DFT results

Bi2Au2RbCs3 (Pm, No. 6) was studied in r2SCAN+rVV10 shifted to the HSE06 gap, where its long-wavelength index of refraction equals 2.82, its clamped-ion dielectric permittivity ε(∞) equals 7.96, its n at 589 nm equals 3.91, its birefringence Δn at long wavelengths equals 0.559, its double refraction for 589 nm light equals 1.674 and its direct absorption edge (α = 1 μm⁻¹) equals 1.70 eV.

Within r2SCAN+U, CoTl2LiF6 (Immm, No. 71) is found to have an electron density-of-states effective mass of 16 m_0, an effective density of states in the conduction band at 300 K of 1.6e+21 cm⁻³, a spacing of the two lowest conduction bands in the spin channel of the CBM of 0.16 eV, a hole mass of 2.1 m_0, a valence-band density-of-states effective mass of 2.4 m_0 and an effective density of states in the valence band at 300 K of 9.6e+19 cm⁻³.

Within DFT (r2SCAN), Nb5LiO8 (P2_1/c, No. 14) is found to have an enthalpy of formation of -2.5 eV/atom.

Within DFT (r2SCAN), PdRuNiTa (Pmmm, No. 47) is found to have a relative change in magnetic moment per unit volumetric strain, (dM/M)/(dV/V) of 3.71 and a bulk modulus of elasticity of 250 GPa.

Within DFT (r2SCAN), the 99Ru Mössbauer spectrum of Y8RuGa2 (C2/m) is found to have a δ_IS (Ru, rel. to Ru metal) of 0.19 mm/s, an electric quadrupole interaction parameter eQV_zz for ruthenium of -0.07 mm/s, a Ru-site V_zz of -0.96 ×10²¹ V/m² and a quadrupole asymmetry parameter for ruthenium of 0.50.

Within DFT (r2SCAN), AuRhLa2 (Amm2, No. 38) (remark: metallic, and in good metals electrons carry most of the heat) is found to have a K/G of 3.45, a v_l of 3.27 km/s, a shear wave velocity of 1.50 km/s, a mean sound velocity v_m of 1.69 km/s, a Debye temperature (Θ_D) of 170 K and a minimum phonon thermal conductivity of 0.40 W/m·K.

PdMo4Ta5 (P4/mmm, No. 123) was studied in DFT (r2SCAN), where its enthalpy of formation equals -0.2 eV/atom.

PrHAt2 (R3m) was studied in r2SCAN+rVV10, where its m_e* equals 0.71 m_0.

Within DFT (r2SCAN), SnAlGa5 (P4/mmm, No. 123) is found to have a colour parameter L* of 96, a CIELAB red-green coordinate a* of 0.00, a colour coordinate b* of 1 and a C* of 1.

Hf2GdLaO7 (Imma, No. 74) was studied in r2SCAN shifted to the HSE06 gap, where its direct absorption edge (α = 1 μm⁻¹) equals 5.66 eV, its computed optical absorption onset relative to E_g equals 0.18 eV, its direct absorption edge (α = 10 μm⁻¹) equals 6.61 eV, its direct optical absorption coefficient α at λ = 589 nm equals 0.00 per μm and its ideal solar cell efficiency η (thickness L = 0.5 μm, direct absorption) equals 0.0 %.

Fe3B7O13Cl (R3c, No. 161) was studied in r2SCAN+U, where its site-averaged Fe spin moment (incl. induced contributions) equals 4 μB.

ZnIrTiMg (F-43m, No. 216) was studied in DFT (r2SCAN), where its V/N equals 15 A^3/atom.

PdTa2 (P4/nmm, No. 129) was studied in DFT (r2SCAN), where its Pd-site V_zz equals -9.00 ×10²¹ V/m², its quadrupole asymmetry parameter for palladium equals 0.00, its magnitude of the Pd quadrupole coupling constant equals 144 MHz and its highest zero-field quadrupole resonance frequency of the Pd nuclei equals 43.1 MHz.

Within DFT (r2SCAN), TcK2Br2F4 (C2/m, No. 12) is found to have a hull distance of 50 meV atom⁻¹, an atomisation energy per atom of 3.86 eV/atom and a ρ of 3.55 g/cm³.

Within r2SCAN+rVV10, C4H5LiO6 (P2_1, No. 4) is found to have a hull distance of 132 meV atom⁻¹, an atomisation energy per atom of 4.85 eV/atom and a ρ of 1.78 g/cm³.

Sn-119 Moessbauer spectrometry of SnIn6Ca2 (P-3m1, No. 164) was studied in DFT (r2SCAN), where its Sn Mössbauer isomer shift with respect to CaSnO3 or SnO2 equals 2.24 mm/s, its tin quadrupole splitting Δ equals 0.49 mm/s, its Sn-site V_zz equals -5.93 ×10²¹ V/m² and its quadrupole asymmetry parameter for tin equals 0.00.

Within DFT (r2SCAN), Al2YbS4 (Cccm, No. 66) is found to have an electron density-of-states effective mass of 0.91 m_0, an effective density of states in the conduction band at 300 K of 2.2e+19 cm⁻³, an energy separation to the next conduction band of 0.25 eV and a splitting of the top two valence bands of 0.00 eV.

Pt5Pd2Fe (I4/mmm, No. 139) was studied in DFT (r2SCAN), where its stiffness matrix element C11 equals 298 GPa, its stiffness matrix element C12 equals 219 GPa, its stiffness matrix element C13 equals 190 GPa, its stiffness matrix element C33 equals 295 GPa, its stiffness matrix element C44 equals 104 GPa and its stiffness matrix element C66 equals 114 GPa.

Within DFT (r2SCAN), ZrSc2N3 (P-3m1, No. 164) is found to have a Sc-site V_zz of 0.20 ×10²¹ V/m², a quadrupole asymmetry parameter for scandium of 0.00, a magnitude of the Sc quadrupole coupling constant of 1.08 MHz, a highest zero-field quadrupole resonance frequency of the Sc nuclei of 0.232 MHz, a Zr-site V_zz of -0.76 ×10²¹ V/m² and a quadrupole asymmetry parameter for zirconium of 0.00.

RhRu6Ta5 (Immm, No. 71) was studied in DFT (r2SCAN), where its plasma frequency ω_p equals 3.08 eV, its rms Fermi velocity ⟨v_F²⟩^(1/2) equals 3.37 ×10⁵ m/s, its ρ_0λ product equals 19.4 ×10⁻¹⁶ Ω m², its ħω_p,min equals 2.58 eV, its maximum plasma frequency equals 3.79 eV and its best-axis ρλ equals 14.0 ×10⁻¹⁶ Ω m².

Within DFT (r2SCAN), K3InAs2O8 (C2/m, No. 12) is found to have a shortest As–O distance of 1.67 Å, a shortest In–O distance of 2.16 Å and a shortest K–O distance of 2.64 Å.

Within DFT (r2SCAN), Rh4ZrSc3 (R-3m, No. 166) is found to have a Zr-site V_zz of 0.03 ×10²¹ V/m².

Within DFT (r2SCAN), the 237Np Mössbauer spectrum of NpCoC2 (Amm2) is found to have a Np Mössbauer isomer shift with respect to NpAl2 of 10 mm/s.

LiFeSi2O6 (C2/c) was studied in r2SCAN+U, where its site-averaged Fe spin moment (incl. induced contributions) equals 5 μB.